First-principles data

Compound  Space group  Case  Theory  Remark  E$_{vac}$ − E$_{VBM}$ [eV]
MgPb$_3$S$_2$Se$_2$  R$\bar{3}$m  (10$\bar{1}$0)-oriented surface, 3.6 Å film  hybrid DFT (HSE06)  -  4.8
Cd$_4$SnS$_3$Te$_2$  R3m  (11$\bar{2}$0)-oriented surface, 8.3 Å film  DFT-PBEsol  -  5.3
In$_3$Al$_2$P$_5$  C2/m  (010)-oriented surface, 3.7 Å film  HSE12+SOC  doubtful: this k-mesh is coarse for a metal  5.3
SrAc$_2$S$_2$H$_4$  I4/mmm  (100)-oriented surface, 6.2 Å film  HSEsol  -  4.1
In$_4$GaNAs$_4$  I$\bar{4}$  (100)-oriented surface, 4.5 Å film  hybrid DFT (HSE06)  -  5.0
K$_2$HOBr  P2$_1$/m  (100)-oriented surface, 12.6 Å film  DFT (r2SCAN)  -  4.7
SnPtO$_4$  I4$_1$md  (110)-oriented surface, 9.3 Å film  hybrid DFT (HSE06)  -  7.9
calcium hafnium sulfide (CaHfS$_3$)  Pnma  (100)-oriented surface, 7.0 Å film  HSEsol  -  6.6
Rb2OsO4  I-42m  (101) surface, 10.2 Å film  sX-LDA  -  5.4
monoclinic HfO2  P21/c  (100) surface, 10.0 Å film  mBEEF  -  7.7
CuHfNS  R-3m  (11-20) surface, 9.0 Å film  DFT-PBEsol  -  5.0
Cs$_2$GeBr$_6$  Fm$\bar{3}$m  (110)-oriented surface, 3.8 Å film  DFT (r2SCAN)  -  6.5